{"formula": "Li4CdN2", "sg": "R-3m", "xc": "rMS-RPBEl", "remark": "doubtful: it includes the strain energy of another functional's geometry", "formation energy [eV/atom]": -0.16}
{"formula": "normal spinel MgAl2O4", "case": "biaxially strained by -2.4% in the (111) plane", "xc": "SCAN0", "theoretical band gap [eV]": 8.66}